Calculations on V solute atom at an Ag lattice site, coherent TB on (111), in Ag (No. 225) with r²SCAN yield a m_V at the fault-plane nearest site of 2.91 μB and a magnetic moment of V far from the fault of 2.90 μB.